Calculated properties

V2AsC MAX phase by GGA-PBEsol => ρ(300 K) 28 μΩ cm; vs expt.: resistivity = 130 μΩ cm (300 K)
Ba2ZnSbO6 (space group Fm-3m, no. 225), fixed Ba2MgSbO6 cell by r²SCAN (remark: doubtful) => ρ(300 K) 91 μΩ cm
Sc6Al2CO (space group Fm-3m, no. 225) by r²SCAN => ρ(300 K) 25 μΩ cm
Zn3Al2 (space group I4/mmm, no. 139) by GGA-PBEsol => ρ(300 K) 4 μΩ cm
titanium monosilicide (space group Cmcm, no. 63) by r²SCAN => ρ(300 K) 16 μΩ cm; vs expt.: TiSi (orthorhombic, Pnma): resistivity = 63 μΩ cm
TiPdCuIn (space group F-43m, no. 216) by GGA-PBEsol => ρ(300 K) 57 μΩ cm
Mo5RuPtAl (space group Pmm2, no. 25) by GGA-PBEsol => ρ(300 K) 71 μΩ cm
Y2ZrN3 (space group P-3m1, no. 164) by r²SCAN => ρ(300 K) 21 μΩ cm
TiTa2Sb (space group Ama2) by GGA-PBEsol (remark: doubtful) => ρ(300 K) 105 μΩ cm
Ca2CdSi (space group Fm-3m, no. 225) by GGA-PBEsol => ρ(300 K) 35 μΩ cm
TiRh2Li (space group P4/mmm, no. 123) by r²SCAN => ρ(300 K) 6 μΩ cm
In2Pd3Zn (space group P4/mmm, no. 123), fixed Mg2Pd3Zn cell by GGA-PBEsol => ρ(300 K) 9 μΩ cm